SG4 run on Ge₂PtS₂Te₂, Ge_Pt⁰ in a sheet, 35-atom cell finished: ionisation energy = 5.59 eV
GGA-PBEsol run on tetragonal CsSrCl₃ (1 0 0) surface, 3.9 Å film finished: γ_surf = 0.26 J/m^2